First-principles data

compound, space group, system, method, remark, result
(100)-oriented half-Heusler HfRhSb surface, -, "outermost layer half a layer of Rh, subsurface HfSb", DFT (r2SCAN), -, specific surface energy 1.84 J m-2
brannerite-type zinc metavanadate, -, vanadium self-interstitial, r2SCAN with HSE06 band edges, further charges may be stable, (+4/+5) charge transition level above the VBM 1.73 eV; (+4/+5) charge transition level below the CBM 2.09 eV; (+2/+4) charge transition level above the VBM 2.06 eV; (+2/+4) charge transition level below the CBM 1.76 eV
monoclinic zirconium(IV) oxide, P2₁/c, substitutional Sr on the Zr site next to substitutional Sr on the Zr site, DFT (r2SCAN), the host may rearrange around Sr_Zr–Sr_Zr(-2); the host may rearrange around Sr_Zr(0), pair binding energy for Sr_Zr⁻² + Sr_Zr⁰ → (Sr_Zr–Sr_Zr)⁻² (positive means attraction) 1.06 eV
(110)-oriented Bi₂GeO₅ surface, Cmc2₁, "outermost layer O, subsurface Bi and Ge", DFT (r2SCAN), -, energy of filled surface states above the top of the valence band 0.11 eV; azimuthally averaged tensile surface stress -1.0 N/m
orthorhombic lanthanum orthotantalate, -, substitutional vanadium on the Ta site, r2SCAN with HSE06 band edges, "The perfect crystal gains by a distortion that a defect or a carrier set off in the larger supercell, so it is probably unstable at 0 K, and these numbers are for the undistorted form", no. of unpaired e⁻ (charge -3) 3
CaAgP, P-62m, interstitial Ag, hybrid DFT (HSE06), -, (0/+1) charge transition level above the VBM 0.15 eV; (0/+1) charge transition level below the CBM 0.00 eV
Ruddlesden–Popper Sr3Ti2O7, I4/mmm, Al on Ti's site, r2SCAN with HSE06 band edges, -, no. of unpaired e⁻ (charge +1) 0.00; no. of unpaired e⁻ (charge 0) 1; no. of unpaired e⁻ (charge -1) 0.00
KNbS₂, P6₃/mmc, H interstitial, DD-RSH-CAM, further charges may be stable, (-1/+1) charge transition level above the VBM 0.95 eV; (-1/+1) charge transition level below the CBM 0.41 eV
HfZrO4, Pc, "F on O's site next to W on Hf's site, an ordered alloy", DFT (r2SCAN), some electrons of F_O–W_Hf(-2) may be the host's own, (-2/-1) charge transition level above the VBM 4.02 eV
GaAl₂Te₃, C2/m, -, r2SCAN+rVV10, -, layer thickness d (between outermost atomic centres) 5.52 Å; interlayer distance in the bulk crystal 7.67 Å; closest interlayer contact distance 4.05 Å
Y₂N, R3̄m, -, r2SCAN+rVV10, -, net magnetic moment of the monolayer 2.62 μB per formula unit; layer thickness d (between outermost atomic centres) 2.64 Å; strain ε of the layer when freed from the bulk -0.5 %; interlayer distance in the bulk crystal 5.89 Å; closest interlayer contact distance 3.83 Å
V₃Si₀.₅Sb₀.₅, Pm3̄n, random solid solution, DFT (r2SCAN), -, enthalpy of formation -0.38 eV/atom
zinc orthosilicate-II, -, substitutional Al on the Si site, r2SCAN with HSE06 band edges, further charges may be stable, "zero-phonon line for electron capture in charge state 0 3.09 eV; Franck–Condon shift for electron capture at charge 0 1.05 eV; ⟨ħω⟩ (e⁻ capture, initial q = 0) 59 meV; Huang–Rhys factor (lower bound) for electron capture in the 0 charge state 17.7; classical barrier for nonradiative electron capture in the 0 charge state 0.99 eV; emission peak energy for radiative electron capture in charge state 0 2.04 eV"
silicon dicarbodiimide, Pn3̄m, "neutral C monovacancy, at the C-rich extreme", DFT (r2SCAN), -, formation energy of the unrelaxed defect 8.37 eV; total moment difference (final − initial) 2 Bohr magnetons
(001)-oriented Ba₄InIr₃O₁₂ surface, C2/m, "outermost layer half a layer of In, subsurface O", DFT (r2SCAN), -, azimuthally averaged tensile surface stress 0.5 N/m
CaGeO3 wollastonite, P-1, "(001) surface, ending in O over Ca and GeO, from the bulk band edges", DFT (r2SCAN), -, EA 2.30 eV